HSE06 run on N on Si's site near the interface of pseudomorphic Si0.75Ge0.25 on Si(001), 7.2 Å into the Si from interface 1, at a site bonded to 4 Si (remark: one site in one model; this method missed its lab check; includes rebonding) finished: ε_vert(+1→0) − E_VBM(Si0.75Ge0.25) = 0.48 eV, lattice relaxation energy following the vertical +1 → 0 transition = 0.29 eV, ε_vert(0→+1) − E_VBM(Si0.75Ge0.25) = -0.24 eV, lattice relaxation energy following the vertical 0 → +1 transition = 0.44 eV, offset ΔQ of the potential energy minima in the configuration coordinate diagram, +1/0 = 5.3 amu^½ Å